DFT results

Compound	Symmetry	Case	Method	Remark	Result
chlorine loss from adsorbed Si2Cl6 (Si2Cl6* → SiCl2SiCl3* + Cl*) on the Si-terminated C54-TiSi2(111) slab carrying 3.7 preadsorbed N(CH3)2/nm²	-	in-plane cell area 1.36 nm²	rev-vdW-DF2	this method missed its lab check on clean surfaces' barriers; the barrier may be too low, as DFT didn't follow the whole path	activation barrier from the adsorbed reactant 0.85 eV; energy of the transition state relative to the gas-phase reactant 0.38 eV
Ga on As's site near the interface of Al2O3 on cation-terminated In0.5Ga0.5As(001)	-	0.7 Å into the In0.5Ga0.5As from interface 2, the lower cation-terminated (001) face of In0.5Ga0.5As against Al2O3, at a site bonded to 2 Ga + 2 In	HSE06	one site in one model; one charge is only metastable; includes a wider rearrangement of the stack; not converged with the cell's size; its depth differs with its charge; this method missed its lab check	transition level above valence band of amorphous Al2O3 (0/-2) 2.83 eV; transition level below conduction band of amorphous Al2O3 (0/-2) 2.60 eV
bare Cu2O (111) substrate	-	C atom (bonded to H and 2 O) of intact adsorbed HCOOH, adsorption density 0.81 nm⁻²	r2SCAN on r2SCAN+rVV10 geometries	another termination may be more stable; the surface is metastable, as it has a lower form; partly dissociated, with a bond stretched by over 18%; includes a rearrangement of the slab; less sure, as electrons probably drifted into a level that the hole pulls down	Bader charge of C (with the core hole, counting its charge) 0.46 e; adsorbate's gain of Bader electrons with the core hole (which overstates the charge transfer) 0.63
otherwise clean GaAs(111)A 2×2 surface	-	reaction AsH2C(CH3)3(g) + Cl* → AsHC(CH3)3* + HCl(g) (exchange with a surface group; the molecule's H atom bonds to the surface group's Cl atom, and the rest of the molecule stays on the surface) at a surface Ga atom, H on an adjacent As, 1.66 nm² surface cell	HSE06-D3(BJ)//r2SCAN+rVV10	not checked against measurements	adsorption energy before reaction (negative if bound) -1.22 eV; reaction energy (from the separated reactants to the separated products) 0.67 eV; reaction energy (from the separated reactants to the adsorbed products, before desorption) 0.39 eV; desorption energy of the gaseous product 0.28 eV
amorphous ternary oxide containing gallium and zinc in a mole ratio of 1 to 5	-	Zn atom (bonded to 4 O; 3.54 Å from the defect) at interstitial H (charge -1; as a hydroxyl; nearest metals Zn at 2.4 Å, Zn at 2.6 Å, Zn at 2.7 Å, Zn at 2.7 Å and Zn at 2.7 Å)	LAK on r2SCAN geometries	such values missed their lab check; a learned potential made the glass; metals trap two of the electrons, and in HSE06 such forms are almost never as stable as charge +1; includes a lasting rearrangement of the glass	quadrupole coupling C_Q of ⁶⁷Zn 32.1 MHz
dissociation of adsorbed CH3CH2OH into adsorbed CH3CHOH and H on Rh(111) at an EtCp precoverage of 1.9 nm⁻²	-	in-plane cell area 1.57 nm²	rev-vdW-DF2	this method missed its lab check on clean surfaces' barriers; any barrier to entering the layer is left out	energy of the transition state relative to the gas-phase reactant 0.10 eV
amorphous ternary oxide containing gallium and zinc in a mole ratio of 2 to 1	-	Ga atom (bonded to 4 O; 2.69 Å from the defect) at an O vacancy with one H 2.3 Å away (charge -1; as H on metal; the missing O was bonded to 2 Ga and 1 Zn; the metals nearest to the vacant site are Zn at 1.2 Å, Ga at 1.7 Å, Ga at 2.5 Å, Ga at 3.0 Å and Ga at 3.1 Å)	r2SCAN	such values missed their lab check; a learned potential made the glass; metals trap two of the electrons	quadrupole coupling C_Q of ⁷¹Ga -16.0 MHz; field-gradient asymmetry η 0.77
decomposition of surface-bound CH3CH(CH3)OH to surface-bound CH3CH(CH3)O and H on Ru(0001) with 5.9 coadsorbed Cl atoms per nm²	-	in-plane cell area 1.02 nm²	harmonic transition-state theory on r2SCAN+rVV10//rev-vdW-DF2	the same calculation in rev-vdW-DF2 missed its lab check on clean surfaces' barriers; any barrier to entering the layer is left out; may be too fast, as any rise to the separated fragments isn't counted	log10 of the reaction probability per collision from the gas (300 °C, if the layer doesn't block it) -2.3
reaction Zr(C2H5)Cp2Cl* → ZrCp2Cl* + C2H5* on Al-terminated D023-ZrAl3(110)	-	-	harmonic transition-state theory on rev-vdW-DF2	this method missed its lab check on barriers	log10 of the forward rate constant in s⁻¹ (200 °C) 9.2; log10 of the forward rate constant in s⁻¹ (300 °C) 9.8; log10 of the forward rate constant in s⁻¹ (400 °C) 10.1; log10 of the backward rate constant in s⁻¹ (300 °C, per site at unit coverages) 2.8
AuSn	P63/mmc	NiAs-type structure, in tension along [0001], other stresses relaxed	r2SCAN	-	volume change (at 10% tensile strain) 2.1 %
reaction of SiH2I2 with SiHCl3 to form SiH2ISiCl3 and HI in the gas phase	-	-	PBE0-D3(BJ)//ωB97X-D3(BJ)	not checked against measurements	reaction enthalpy at 298 K 66.5 kJ/mol
wurtzite GaN	P63mc	Be on Ga's site next to Be on Ga's site, charge -1, spin 1/2, about Cs symmetry	r2SCAN on HSE06 geometries	-	net spin on all the Be atoms 0.00 electrons; net spin on all the Ga atoms -0.01 electrons; net spin on all the N atoms 1.01 electrons